First-principles data

With r2SCAN, we obtain for La2Rh4PdSb3 (P-4m2) a K0 of 128 GPa. With r2SCAN, we obtain for CaYPt (Pnma) an interband ε2 at 3 eV of 5.0 and an interband ε2 at 5 eV of 8.8.